First-principles data

formula & space group & case & functional & remark & result \\
\hline
GeBi$_2$Te$_4$ & - & 2D slab, +3% biaxial strain in its plane & DFT-PBE & - & strain energy E$_s$ 11.58 meV atom⁻¹; average in-plane stress σ$_{2D}$ (+ tensile, − compressive) 2.643 N/m \\
orthorhombic MgAg & Cmcm, orthorhombic & - & DFT-PBEsol & without LO-TO splitting & maximum zone-center phonon frequency (no LO-TO splitting) 239 cm-1 \\
orthorhombic PdPtTe$_2$ & Pmmm, orthorhombic & -1.5% uniaxial strain along [001] & DFT-PBEsol & - & D(E) averaged from about 0.2 eV below to about 0.2 eV above E$_F$ 0.155 states/eV per atom; average band velocity magnitude at E$_F$ 5.973 10⁵ m/s; strain energy E$_s$ 1.035 meV atom⁻¹ \\
tetragonal Co$_3$Ni$_3$Cd$_2$C$_2$ & P4mm, tetragonal & +1.5% biaxial strain in the (110) plane, other dimensions held & DFT (LDA) & - & D(E) averaged from about 0.2 eV below to about 0.2 eV above E$_F$ 0.766 states/eV per atom; largest local magnetic moment (spin contribution) 0.001 μB \\
trigonal Ta$_2$NbCrN$_4$ & P3m1, trigonal & - & DFT-PBE & - & D(E) averaged from about 0.2 eV below to about 0.2 eV above E$_F$ 0.330 states/eV per atom; spin polarization P close to the Fermi level 1.62 %; largest local magnetic moment (spin contribution) 1.557 μB \\
trigonal AuNiPdSn & P3m1, trigonal & -3% biaxial strain in the (11-20) plane & revPBE & doubtful: the k-mesh, or the interpolation on it, may be too coarse & D(E) averaged from about 0.2 eV below to about 0.2 eV above E$_F$ 0.493 states/eV per atom \\
rhombohedral GdAlO$_3$ & R$\bar{3}$c, rhombohedral & +2% uniaxial strain along [1-100] & rigid-ion Morse (force field) & doubtful: the cells may differ in a second way, such as a distortion that only some of them made, so their differences needn't come from the stated change & strain energy E$_s$ -0.685 meV atom⁻¹; tension-positive uniaxial stress 3.703 GPa \\
cubic Si$_3$C$_5$ & P$\bar{4}$3m, cubic & - & PET-OMat-S (machine-learned potential) & without LO-TO splitting & maximum zone-center phonon frequency (no LO-TO splitting) 877 cm-1 \\